Simulation summary

| formula | symmetry | case | method | electronic DOS in a window of about ±0.2 eV centered on the Fermi energy [states/eV per atom] |
|---|---|---|---|---|
| tetragonal SrCa2Zn2(100) slab | I4/mmm | 9.8 Å film | r2SCAN+SOC | 0.839 |